Simulation summary

Formula; Case; Functional; O–H distance in the transition state, breaking bond [Å]; Imaginary frequency of the transition state (magnitude, rigid slab) [cm^-1]; net Bader charge of the adsorbate at the transition state [e]; Zero-point energy correction to the forward activation energy [eV]
HCOOH* dissociation to HCOO* and H* on the PhEt-covered Mo(321) surface (1.2 PhEt/nm²); 1.67 nm² cell, PhEt: ethylbenzene; rev-vdW-DF2; 1.32; 1369; -1.08; -0.18